Calculated properties

Formula & Space group & System & Method & Remark & Result \\
\hline
CaRhSn2 & Cmcm & - & r2SCAN & - & average volume per atom 22.2 Å³/atom \\
LiTb2Bi4 & #115 & - & r2SCAN+rVV10 & - & formation energy -0.67 eV per atom \\
VCo4Zn3 & #123 & - & r2SCAN & - & average volume per atom 11.7 Å³/atom \\
Hf3Co8Cu & #160 & (11-20)-oriented surface & r2SCAN & - & surface energy σ 2.47 J/m^2 \\
Cd5Ga2Se8 & I-4m2 & - & Boltzmann equation in r2SCAN+rVV10 & - & wave-like tunneling fraction of the lattice thermal conductivity at 300 K from the Boltzmann transport equation with r2SCAN 3.59 %; ratio of κL in the most conductive direction to that in the least conductive at 300 K (Boltzmann transport, r²SCAN) 1.20; lattice thermal conductivity along the least conductive direction at 300 K (BTE, r2SCAN) 3.09 W/(m·K); mean ratio of phonon line width to phonon frequency at 300 K (DFT-BTE, r2SCAN) 1.65 %; r2SCAN BTE lattice thermal conductivity at 300 K, averaged over x, y and z 3.30 W/(m·K) \\
Pb2ZrTiO6 & #99 & gap: own, wavelength: 633, pitch: 285, height: 316 & Meep, on r2SCAN & - & efficiency η of a metalens zone (λ = 633 nm) 61 % \\
CaCu3Ga2 & #191 & - & r2SCAN & - & average volume per atom 15.9 Å³/atom \\
Cr3MnAl2 & #123 & - & r2SCAN & - & max. atomic moment 2.97 μB; magnetization 0.84 T; absolute spin polarisation at the Fermi level 45 % \\
BiRe2O6 & #15 & (100)-oriented surface & r2SCAN & - & WF 2.99 eV \\
Mg5NiO6 & #12 & - & r2SCAN, with HSE06's ε∞ & - & highest Γ-point phonon frequency including LO–TO splitting 705 cm^-1 \\
double perovskite Ba2HoNbO6 & - & - & HSE06 & 4f levels left out & calculated minimum direct band gap 4.49 eV \\
stillwellite-type LaGeBO5 & #144 & - & r2SCAN & - & density 5.14 g cm⁻³; energy above the convex hull of competing phases 3 meV/atom; cohesive energy of the solid 6.27 eV per atom \\
Cu2Ga2Se3S & #5 & - & AMSET without the carriers' screening of phonons (r2SCAN's bands fitted to HSE06's, with spin-orbit coupling) & - & AMSET carrier mobility at an n-type doping level of 10¹⁹ cm⁻³ and T = 600 K 185 cm²/(V s) \\
KCuZrTe3 & #63 & (130)-oriented surface & r2SCAN & - & surface energy σ 0.30 J/m^2 \\
Ba2WO5 & #62 & - & r2SCANh, of the electrons alone, at long wavelengths & - & n_max − n_min 0.073; real part of the refractive index 2.011 \\
NaSr4Ge3 & #140 & - & r2SCAN & - & √⟨v_F²⟩ 2.00 10⁵ m/s; a-axis plasma frequency 1.87 eV; ωp (E ∥ b) 1.87 eV; plasma frequency for light polarized along c 0.99 eV \\